a dielectric-dependent hybrid + SOC run on BaSnO₃/KTa₀.₂₅Sb₀.₇₅O₃ heterojunction on SrHf₀.₅Sn₀.₅O₃(001) finished: valence band discontinuity ΔEv (positive if higher in BaSnO₃) = -0.271 eV, computed energy gap of BaSnO₃ = 3.361 eV, computed energy gap of KTa₀.₂₅Sb₀.₇₅O₃ = 2.427 eV
r²SCAN run on Ti on Si(001) finished: γ_int = -1.35 J/m^2
r2SCAN with HSE06 band edges run on V₂C on a 4H-SiC(000-1) substrate (remark: this method failed its lab check) finished: n-type barrier height = 1.51 eV, p-type barrier height = 1.63 eV
HSE06 + SOC run on Zn₀.₅₆₂₅Mg₀.₄₃₇₅S/Zn₀.₃₁₂₅Mg₀.₆₈₇₅S₀.₈₇₅Se₀.₁₂₅ heterojunction on Zn₀.₅₆₂₅Mg₀.₄₃₇₅S(001) finished: conduction band discontinuity ΔEc (positive if higher in Zn₀.₃₁₂₅Mg₀.₆₈₇₅S₀.₈₇₅Se₀.₁₂₅) = -0.008 eV, valence band discontinuity ΔEv (positive if higher in Zn₀.₅₆₂₅Mg₀.₄₃₇₅S) = 0.017 eV, computed energy gap of Zn₀.₅₆₂₅Mg₀.₄₃₇₅S = 3.785 eV, computed energy gap of Zn₀.₃₁₂₅Mg₀.₆₈₇₅S₀.₈₇₅Se₀.₁₂₅ = 3.794 eV
r2SCAN with HSE06 band edges run on Ir on In2AsP(001) (remark: this method failed a lab check: a barrier's change between two contacts on one III–V crystal; this method failed a lab check: a barrier's change between two nitrides or other such compounds on Si or Ge) finished: n-type barrier height = 0.11 eV, p-type barrier height = 0.64 eV
r2SCAN+rVV10 run on monolayer GeSe on NiAl(110) (remark: the sheet didn't stay whole) finished: unrelaxed interfacial cleavage energy = 1.959 J/m^2, vertical separation dz at the interface = 2.435 Å, work function Φ of the contact = 4.900 eV, vacuum level with the sheet relative to that without it = -0.104 eV
r2SCAN+rVV10 run on Sb(01-15) deposited on Sr₂Si(001) finished: shortest interatomic distance across the interface = 2.57 Å, interface dipole barrier = 1.83 eV
r2SCAN+rVV10 run on MgSiAs₂(001)/CdGeAs₂(100) junction, fit 3 (remark: not checked against measurements) finished: valence band discontinuity ΔEv (positive if higher in MgSiAs₂) = -0.35 eV, conduction band discontinuity ΔEc (positive if higher in MgSiAs₂) = 0.97 eV
HSE06 with r2SCAN's spin-orbit shift run on PtS₂/WSeTe heterobilayer finished: computed energy gap of WSeTe = 1.493 eV, computed energy gap of PtS₂ = 2.621 eV
HSE06 + SOC run on In₀.₃₇₅Al₀.₆₂₅Sb/InAs₀.₅₆₂₅Sb₀.₄₃₇₅ heterojunction on In₀.₅₆₂₅Ga₀.₄₃₇₅Sb(001) (remark: a layer has next to no gap) finished: conduction band discontinuity ΔEc (positive if higher in InAs₀.₅₆₂₅Sb₀.₄₃₇₅) = -1.179 eV, valence band discontinuity ΔEv (positive if higher in In₀.₃₇₅Al₀.₆₂₅Sb) = -0.023 eV, computed energy gap of In₀.₃₇₅Al₀.₆₂₅Sb = 1.148 eV, computed energy gap of InAs₀.₅₆₂₅Sb₀.₄₃₇₅ = -0.053 eV
r2SCAN+rVV10 run on Cmmm Ta5B6(010) on Pnma Ni2Ge(100) finished: shortest interatomic distance across the interface = 2.01 Å
r2SCAN with HSE06 band edges run on PtGa₂ on a diamond(001) substrate (remark: this method failed its lab check) finished: n-type barrier height = 4.75 eV, p-type barrier height = 0.54 eV